Computed values

[rev-vdW-DF2] (101) surface of α-cristobalite SiO2 with 4.9 Q³ silanols/nm², band of the Hf-O stretch of OH bonded to Hf (mixed with the bend of OH bonded to Hf; the 2nd highest in wavenumber of 3 such; one mode per cell) at the reacting site before the step Hf-O-H* + InMe3 → Hf-O-InMe2* + CH4 (earlier: HfCl4 binds at O-H and loses Cl as HCl, then H2O replaces the grafted group's Cl with OH, releasing HCl (three times)), cell covering 1.6 square nanometres (remark: not checked against measurements; less sure, as it couples to atoms that were held): infrared intensity per cell for polarization perpendicular to the surface = 1.1 km/mol